isolated system of one neutral barium atom and one neutral hafnium atom, CM-frame energies, classical scattering off the repulsive wall of the lowest electronic state found; scalar-relativistic ωB97M-V (remark: not checked against measurements); diffusion cross section at 100 eV 5.88 Å²; diffusion cross section at 300 eV 3.75 Å²; diffusion cross section at 1000 eV 2.13 Å²; diffusion cross section at 3000 eV 1.20 Å²
amorphous In-Ga-Zn oxide (In:Ga:Zn = 5:1:3), O atom (bonded to 2 In and 2 Zn; 2.77 Å from the defect) at an O vacancy (charge +2; the missing O was bonded to 3 In and 1 Ga; nearest metals In at 2.3 Å, In at 2.3 Å, Ga at 2.5 Å, In at 2.6 Å and In at 3.4 Å); r²SCAN (remark: not checked against measurements; a learned potential made the glass; without the cell's charged background, about 0.2 eV higher per unit of positive charge; with the core hole its sign may differ); initial-state O 1s binding energy relative to the average for oxygen in the defect-free film 0.29 eV; initial-state O 1s core-level shift (CLS) from the same atom's binding energy in the pristine structure 0.28 eV
gaseous InH2(SH); PBE0-D3(BJ); molecular dipole 1.61 D; ε_HOMO -7.44 eV; calculated HOMO/LUMO gap, ΔE_H-L 5.72 eV; zero-point energy (ZPE) 55.1 kJ mol⁻¹; absolute entropy at 298 K (standard state) 291 J/(mol K); harmonic vibrational frequency of the most intense IR band 1855 cm^-1
tetragonal polymorph of ZrO2 (P42/nmc), pinned to the (111) surface mesh of the polar phase at -3% biaxial strain, own lowest-energy film orientation; r2SCAN+rVV10 (remark: not checked against measurements; the tetragonal cell is distorted, and is tetragonal only on average); shortest cell edge in the pseudocubic setting 5.129 Å; second-longest pseudocubic lattice parameter 5.149 Å; longest pseudocubic lattice parameter 5.345 Å
Ru (space group P63/mmc), free-standing 0.41 nm thick (11-20) film, 3 atomic layers, 300 K, current along [0001]; r²SCAN (remark: not checked against measurements; magnetic here, unlike the bulk, perhaps spuriously; functionals differ widely on its moments; very sensitive to the Fermi level); Sharvin conductance per unit width with E_F shifted by -0.2 eV 5.42 G₀/nm; Sharvin conductance per unit width with E_F shifted by -0.1 eV 4.33 G₀/nm; Sharvin conductance per unit width with E_F shifted by +0.1 eV 5.66 G₀/nm; Sharvin conductance per unit width with E_F shifted by +0.2 eV 7.35 G₀/nm
gas-phase dissociative electron attachment e⁻ + AlMe(SMe) → Al(SMe)⁻ + CH3; B2GP-PLYP-D3(BJ)//ωB97X-D3(BJ) (remark: not checked against measurements); thermochemical threshold at 0 K 1.39 eV
bilayer HfS2 in the antiparallel AbC CbA configuration, vertical pressure P_z = 8 GPa, site labels in bottom-up order, uppercase anions; HSE06-D3(BJ) on r2SCAN+rVV10 geometries (remark: not checked against measurements; sensitive to the layer spacing, which this method didn't relax); enthalpy relative to the AbC AcB stacking configuration 349.32 meV per unit cell
*NH3 + *I → *NH2 + *HI on the mixed Co/Si-terminated CoSi(100) surface; RPBE//rev-vdW-DF2; activation barrier with respect to the separately adsorbed reactants 1.49 eV
gas-phase reaction IrF5 → IrF4 + F; a collision-limit estimate on ωB97M-V//PBE0-D3(BJ) (remark: not checked against measurements); upper limit of log10 k∞ (k∞ in s⁻¹) at 200 °C -2.6; upper limit of log10 k∞ (k∞ in s⁻¹) at 300 °C 0.7; upper limit of log10 k∞ (k∞ in s⁻¹) at 400 °C 3.0
am-HfO2 with a surface OH concentration of 6.7 per nm², C atom (bonded to H and 2 C; one of 4 alike) of intact adsorbed benzotriazole, adsorbed at a surface density of 0.84 × 10¹⁴ per cm²; r2SCAN+rVV10 (remark: one small patch, and a learned potential made the glass); carbon–hydrogen bond length 1.08 Å; shortest C-C bond distance 1.38 Å; largest bond length d(C–C) 1.40 Å; height relative to the topmost heavy atom of the surface before adsorption -0.8 Å
C14 Laves phase CsNa2 (space group P6_3/mmc, No. 194), r2SCAN lattice parameters and atomic positions; LAK + Boltzmann transport with a constant mean free path (remark: the same calculation in r2SCAN missed its lab check); Hall carrier concentration n_H at 295 K (from the magnitude of the mean R_H) 1.04 ×10²² cm⁻³; 295 K Hall mobility per nm of MFP 1.62 cm2/V·s
non-crystalline In–Ga–Zn oxide with [In]:[Ga]:[Zn] = 2:1:3, In atom (with a share of the trapped electrons; neighbours O at 2.17, 2.20, 2.38 and 2.52 Å; nearest metal Zn at 2.80 Å; 1.74 Å from the defect) at an O vacancy (charge 0; the missing O was bonded to 1 In, 1 Ga and 2 Zn; nearest metals Zn at 1.7 Å, In at 1.7 Å, Ga at 2.0 Å, Zn at 2.4 Å and Zn at 3.5 Å); r²SCAN (remark: such values missed their lab check, which had only other elements; a learned potential made the glass; it may ionize in a larger cell; includes a lasting rearrangement of the glass); indium-115 quadrupolar coupling C_Q -352 MHz; EFG asymmetry parameter η 0.51
HCl/GaAs(110), clean surface, adsorbed as the whole molecule, 0.74 per square nanometre; r2SCAN+rVV10 (remark: at best metastable, as a reacted form is lower in r2SCAN+rVV10); length of the shortest adsorbate-to-surface Cl-Ga bond 2.83 Å; largest change in d(Cl–H) from the free to the adsorbed molecule 0.009 Å
a-InZnO (In:Zn = 1:1), O atom (neighbours Zn at 1.85 Å (which has 3 O), In at 2.09 Å (5 O), Zn at 2.10 Å (4 O), Zn at 2.22 Å (4 O); 2.76 Å from the defect) at an O vacancy (charge 0; the missing O was bonded to 2 In and 3 Zn; nearest metals Zn at 1.7 Å, In at 2.0 Å, Zn at 2.2 Å, Zn at 2.6 Å and In at 2.6 Å), spectral broadening 1 eV, measured ZnO peak used as the energy calibration standard; r2SCAN with a full core hole (remark: such values missed their lab check; a learned potential made the glass); leading-edge position of the O K-edge XAS at σ_abs = 0.25 Mb 531.55 eV; intensity-weighted mean energy of the O K-edge absorption (528–548 eV) 538.41 eV; energy of the 1st of 3 peaks in the oxygen K-edge X-ray absorption spectrum 533.7 eV; E_peak (O K-edge XAS, 2nd of 3 peaks) 537.2 eV; oxygen K-edge NEXAFS peak position (3rd peak out of 3) 546.5 eV
amorphous InGaZnO4 (cooled at 270 K/ps), O atom (bonded to 2 Ga and 1 Zn at 1.88 to 2.09 Å), defect-free, quenched sample 4; HSE06 on r2SCAN geometries (remark: such values missed their lab check; a learned potential made the glass); nuclear quadrupole coupling constant C_Q of ¹⁷O -3.99 MHz
a-InZnO (In:Zn = 1:3), Zn atom (bonded to 4 O; 2.79 Å from the defect) at interstitial H (charge +1; as a hydroxyl; nearest metals Zn at 2.3 Å, Zn at 2.4 Å, Zn at 2.5 Å, Zn at 2.6 Å and Zn at 2.7 Å); HSE06 on r2SCAN geometries (remark: such values missed their lab check; a learned potential made the glass); C_Q (e²qQ/h) of ⁶⁷Zn 15.1 MHz
Cl substituting for Ni at the coincidence interface of Pnma NiSi(010) with Ta-terminated WC-type TaN(0001), areal solute density 1/1.42 nm⁻², commensurate 5:19 surface cells, θ = 7.4°, ε(TaN) = 3.5%, -3%; GGA-PBEsol (remark: the same calculation in r2SCAN missed its lab check; an idealized interface, with no sites tried inside the TaN; the conductor would break within itself first); effect of solute on work of separation, per solute atom, Rice-Wang (positive = cohesion-enhancing, negative = embrittling), TaN-side fracture surface carrying the solute -4.18 eV
gas-phase reaction NbMe5 → NbMe4 + Me; a collision-limit estimate on PBE0-D3(BJ) (remark: not checked against measurements); upper limit of log10 k∞ (k∞ in s⁻¹) at 200 °C -1.6; upper limit of log10 k∞ (k∞ in s⁻¹) at 300 °C 1.9; upper limit of log10 k∞ (k∞ in s⁻¹) at 400 °C 4.4
α-quartz SiO2 (space group P3221), vacancy of O next to interstitial H, charge +1, atom: Si with 1 H at 1.47 Å and 3 O at 1.62 Å, 1.5 Å from the defect; HSE06 ΔSCF on r2SCAN geometries (remark: such values missed their lab check; the frozen core may make Si's shifts 10 to 20% too large); E_B(Si 2p) − E_B(Si 2p, perfect crystal) -0.04 eV
clean RuAl(110), C atom (bonded to 2 H and C, and to Ru of the surface) of intact adsorbed C2H4, adsorbed at a surface density of 1.00 × 10¹⁴ per cm²; RPBE ΔSCF on r2SCAN+rVV10 geometries (remark: its lab check passed, but had no case like this); binding energy of the C 1s photoemission line (zero at the Fermi level, calibrated using one measured line) 283.58 eV
4H-SiC, V_C-Si_C, 4H polytype, charge -1, spin 1/2, on the quasi-cubic site of C and the quasi-cubic site of C, about C1 symmetry, nucleus: C with 4 Si at 1.86 to 1.90 Å, 4.79 Å from the atom with the most spin; PBEsol on HSE06 geometries; ¹³C Fermi contact term a 11.7 MHz; axial component b of the carbon-13 hyperfine tensor (A∥ = a + 2b) 1.99 MHz; spin-up minus spin-down electron count in the atom's Voronoi cell 0.020 electrons
vapor-phase conversion of AlH(CH3)2 and NH2 into AlH(CH2)(CH3) and NH3 by an abstraction mechanism; PBE0-D3(BJ)//ωB97X-D3(BJ); enthalpy of reaction at 298 K -35.8 kJ mol⁻¹
ZrO2:Gd (6.25 cat%) in the monoclinic P21/c phase with compensating V_O on 1.56% of sites, epitaxially strained to the (001) plane of the polar phase at +2% biaxial strain, in its own lowest-energy orientation, single Zr30Gd2O63 SQS; r2SCAN+rVV10 (remark: not checked against measurements; 4f levels left out); calculated energy gap (counting any defect levels) 4.07 eV
reaction MoI2* + H* → MoI* + HI* on the Mo(111) surface; optB88-vdW//rev-vdW-DF2 (remark: this method puts whole depositions too far uphill); ΔE of reaction with adsorbates at infinite separation 2.43 eV